Calculated properties

Task: estimate the r2SCANh result for B3 SrTe (remark: doubtful: it includes the strain energy of another functional's geometry).
Answer: ΔE relative to the B1 phase 326.3 meV per atom